[PBEsol] tetragonal U2Pt2In (P42/mnm, No. 136), (100)-oriented surface, t_film = 3.7 Å: work function = 3.4 eV
[HSE06] Zr3MnAl3Si2 (P-62m), neutral Zr-on-Si antisite, 27-atom cell: electronic DOS in a window of about ±0.4 eV centered on the Fermi energy = 0.323 states/eV per atom
[HSE06] trigonal PtCu2Al2 (P3m1, No. 156): electronic DOS in a window of about ±0.4 eV centered on the Fermi energy = 0.280 states/eV per atom
[r²SCAN] tetragonal LaRu2GeP (I4mm, No. 107), neutral native lanthanum interstitial (La(i)), 25-atom host supercell: max. displacement of host atoms = 0.672 angstrom
[PBEsol] Zn2SnSe4 (P-42m), neutral Zn interstitial, 28-atom cell, from the pure elements: energy of formation = -0.1 eV
[MACE-MPA-0 (machine-learned potential)] triclinic AlGa3Bi4S8 (P-1, No. 2): B_0 = 74 GPa
[LDA] monoclinic Ti5VC3N3 (Pm, No. 6), chlorine-on-nitrogen substitution (Cl(N)) (next to 5 Ti and 1 V), substituted fraction x = 1/6: electronic DOS in a window of about ±0.4 eV centered on the Fermi energy = 0.367 states/eV per atom
[rMS-RPBEl] CdHg5Se2Te4 (Cm), neutral Te vacancy (site 1 of 4), 36-atom cell, from the pure elements (remark: doubtful: it includes the strain energy of another functional's geometry): energy of formation = 1.1 eV
[HSE06] orthorhombic Sr2Au2Al (Fdd2, No. 43), (100)-oriented surface, t_film = 5.4 Å: work function = 2.8 eV
[LDA] In2AlPSb2 (P3m1), Hg substituting for In (site 3 of 4), 1 in 16 (remark: doubtful: the moment doesn't fit the electron count, so bands are partly filled on this k-mesh): calculated gap between the highest occupied and lowest unoccupied levels = 0.000 eV
[HSE06] Mg2Al2S2Se3, neutral vacant selenium site (Va(Se)) (6-fold site) in a sheet, 36-atom host supercell: conduction band minimum below the vacuum level = 2.9 eV
[AM05] rhombohedral RbLi2SbBr6 (R-3, No. 148), lead-on-antimony substitution (Pb(Sb)), substituted fraction x = 1/4: substitutional energy = 0.3 eV
[r²SCAN] Si3GeO8 (P21212): calculated energy gap = 5.6 eV
[mBEEF] Sc5As4S (I4/m): electronic DOS in a window of about ±0.4 eV centered on the Fermi energy = 0.236 states/eV per atom
[r²SCAN] orthorhombic SrMgGe (Pnma, No. 62): average volume per atom = 26 Å³ per atom
[PBEsol] monoclinic Cu2ZnSnO4 (C2/m, No. 12), neutral vacant tin site (Va(Sn)), 32-atom host supercell: total spin magnetic moment of the cell = 4 μ_B, maximum site-projected spin moment = 0.318 μ_B
[r²SCAN] monoclinic TaNb2MoGe8 (Pm, No. 6), neutral vacant germanium site (Va(Ge)) (site 8 of 8), 24-atom host supercell: electronic DOS in a window of about ±0.4 eV centered on the Fermi energy = 0.490 states/eV per atom
[BEEF-vdW] tetragonal Mg5Rh4In (P4/mmm, No. 123), (110)-oriented surface, t_film = 8.8 Å (remark: doubtful: it includes the strain energy of another functional's geometry): surface energy per unit area = 1.3 J/m2
[r²SCAN] cubic PtCu2Al (F-43m, No. 216), (110)-oriented surface, t_film = 4.2 Å: surface energy per unit area = 1.6 J/m2
[LDA] orthorhombic WMo4Ge10 (Fmmm, No. 69), (010)-oriented surface, t_film = 8.2 Å: work function = 4.5 eV
[r²SCAN] tetragonal SrSc4Zn5 (P4/mmm, No. 123), (110)-oriented surface, t_film = 9.6 Å: surface energy per unit area = 1.1 J/m2
[HSE06] Mg3NiO4 (Cmmm): calculated widest gap in the density of states around E_F = 4.948 eV, calculated gap between the highest occupied and lowest unoccupied levels = 4.948 eV, maximum site-projected spin moment = 1.732 μ_B
[r²SCAN] monoclinic VMoAs4 (Cm, No. 8), tin-on-arsenic substitution (Sn(As)) (next to 3 As, 2 Mo and 1 V), substituted fraction x = 1/24: electronic DOS in a window of about ±0.4 eV centered on the Fermi energy = 0.416 states/eV per atom
[mBEEF] triclinic PdAg2F5 (P-1, No. 2), neutral vacant palladium site (Va(Pd)), supercell size: 32 atoms, reference: pure elements (remark: doubtful: it includes the strain energy of another functional's geometry): energy of formation = 2.8 eV
[HSE06+D3(BJ)] montroydite (mercury oxide) (Pnma, No. 62): calculated widest gap in the density of states around E_F = 2.446 eV, calculated gap between the highest occupied and lowest unoccupied levels = 2.446 eV [lab value: band gap = 1.9 eV (montroydite)]
[HSE06] trigonal Ni6AuAg3In2 (P3m1, No. 156), neutral vacant nickel site (Va(Ni)) (next to 2 Ag, 1 Au, 3 In and 4 Ni), 36-atom host supercell: electronic DOS in a window of about ±0.4 eV centered on the Fermi energy = 0.477 states/eV per atom
[HISS] cubic NiSeS (P213, No. 198), (001)-oriented surface, t_film = 5.7 Å (remark: doubtful: it includes the strain energy of another functional's geometry): surface energy per unit area = -0.6 J/m2
[PET-OMat-S (machine-learned potential)] trigonal In3GaAl4N8 (P3m1, No. 156), neutral vacant nitrogen site (Va(N)) (site 7 of 8), supercell size: 48 atoms, reference: pure elements: energy of formation = 0.9 eV
[TASK] monoclinic AgAsO3 (C2/m, No. 12), (110)-oriented surface, t_film = 4.1 Å: valence band maximum below the vacuum level = 6.2 eV
[r²SCAN+D3(BJ)] monoclinic Cd3Zn5S2Te6 (Cm, No. 8), neutral vacant sulfur site (Va(S)) (next to 1 Cd and 3 Zn), supercell size: 32 atoms, reference: pure elements: energy of formation = 3.4 eV
[r²SCAN] monoclinic HfPt4In (P21/m, No. 11), cobalt-on-platinum substitution (Co(Pt)) (next to 3 Hf, 1 In and 8 Pt), substituted fraction x = 1/16: substitutional energy = 1.0 eV
[PBEsol] Hg2GeSiP4 (I-4): Debye temperature from elastic wave velocities = 309.9 K